Simulation summary

amorphous InGaZnO4, O atom (bonded to 1 In, 2 Ga and 1 Zn at 1.87 to 2.26 Å), defect-free, quenched sample 5 by HSE06 on r²SCAN geometries (remark: such values missed their lab check; a learned potential made the glass; the sign means little, as η is near 1) → quadrupole coupling C_Q of ¹⁷O -2.10 MHz
amorphous In-Ga-O with In:Ga = 3:1, O atom (bonded to 3 In; to 4 In without the defect; 3.50 Å from the defect) at interstitial H (charge +1; as a hydroxyl; nearest metals In at 2.7 Å, In at 2.8 Å, In at 2.8 Å, In at 3.0 Å and In at 3.0 Å) by LAK on r²SCAN geometries (remark: such values missed their lab check; a learned potential made the glass; includes a lasting rearrangement of the glass) → quadrupole coupling C_Q of ¹⁷O -3.71 MHz
In-Ga-Zn oxide (amorphous, 2:2:1 metal atomic ratio), O atom (bonded to 3 Ga at 1.79 to 2.08 Å), defect-free, quenched sample 4 by r²SCAN (remark: such values missed their lab check; a learned potential made the glass) → quadrupole coupling C_Q of ¹⁷O 4.38 MHz, field-gradient asymmetry η 0.57
amorphous In-Zn-O with In:Zn = 1:3, O atom (bonded to 2 In and 2 Zn; 3.42 Å from the defect) at an O vacancy (charge +2; the missing O was bonded to 2 In and 1 Zn; nearest metals In at 2.3 Å, Zn at 2.3 Å, In at 2.7 Å, Zn at 2.8 Å and Zn at 2.9 Å) by LAK on r²SCAN geometries (remark: such values missed their lab check; a learned potential made the glass) → quadrupole coupling C_Q of ¹⁷O 3.37 MHz